First-principles data

- RbMgAuSe2 in P2/c, on the lattice of KMgAuSe2: DFT (r2SCAN) average nearest-neighbour interatomic distance 2.652 Å, ⟨dNN⟩ (Rb site, 12-fold coordination) 3.712 Å
- gallium selenide (GaSe) in P6_3/mmc, no. 194, cell parameters taken from GaS: r2SCAN+D3(BJ) average nearest-neighbour interatomic distance 2.394 Å, ⟨dNN⟩ (Se site, 3-fold coordination) 2.397 Å
- LuGeBi in Cmcm, no. 63, cell parameters taken from YGeBi: DFT (PBEsol) average nearest-neighbour interatomic distance 2.934 Å, ⟨dNN⟩ (Lu site, 12-fold coordination) 3.281 Å
- TiS in P-6m2, +1.5% shear strain between [1-100] and [0001]: DFT (r2SCAN) average nearest-neighbour interatomic distance 2.459 Å, shortest center-to-vertex distance in the S coordination polyhedron 2.459 Å, maximum first-shell S–neighbour separation r_max 2.495 Å
- hexagonal hafnium diboride, uniaxial [1-100] strain of +2%, laterally clamped: DFT (r2SCAN) average nearest-neighbour interatomic distance 2.051 Å, shortest center-to-vertex distance in the Hf coordination polyhedron 2.519 Å, maximum first-shell Hf–neighbour separation r_max 2.536 Å
- Lu3FeSb in P4/mmm, on the lattice of La3FeSb: DFT (PBEsol) (remark: doubtful) average nearest-neighbour interatomic distance 2.784 Å, first-shell ⟨d⟩ at the Lu site 2.582 Å
- AlB2-type chromium diboride, [1-100]–[11-20] shear strain: +2.25%: DFT (r2SCAN) average nearest-neighbour interatomic distance 1.902 Å, shortest center-to-vertex distance in the Cr coordination polyhedron 2.287 Å, maximum first-shell Cr–neighbour separation r_max 2.316 Å
- TaAuCuZn in F-43m, on the lattice of HfAuCuZn: DFT (r2SCAN) average nearest-neighbour interatomic distance 2.750 Å, ⟨dNN⟩ (Ta site, 8-fold coordination) 2.750 Å